According to TPSS, WZr<sub>2</sub>Ge<sub>2</sub> (P4/mbm) has a near-Fermi-level density of states (DOS, window half-width ≈ 0.4 eV) of 0.355 states/eV per atom.